Simulation summary

According to an optimally tuned hybrid (PBE-based), NaSi [P-43n] has a theoretical optimally tuned hybrid-functional separation between the lowest direct gap and the fundamental gap of 0.03 eV, a short-range HFX fraction α_SR (tuned) of 27.2 % and a spread of the WF selected for tuning of 6.17 Å².
According to an optimally tuned hybrid (PBE-based, with a spin-orbit correction), BaHg(CO3)2 [#14] has a theoretical optimally tuned hybrid-functional separation between the lowest direct gap and the fundamental gap of 0.23 eV.
At the an optimally tuned hybrid (PBE-based, with a spin-orbit correction) level, LuBr3 [#148] shows a theoretical optimally tuned hybrid-functional separation between the lowest direct gap and the fundamental gap of 0.40 eV.
According to an optimally tuned hybrid (PBE-based), B2O2NH [#9] has a theoretical optimally tuned hybrid-functional separation between the lowest direct gap and the fundamental gap of 0.00 eV, a short-range HFX fraction α_SR (tuned) of 37.5 % and a spread of the WF selected for tuning of 1.18 Å².